1. cubic zinc monoselenide, substitutional Pb on the Zn site (Pb_Zn), charge +2, atom: Pb with 4 Se at 2.66 Å, part of the defect: r²SCAN Bader charge of Pb (ground state) 0.98 e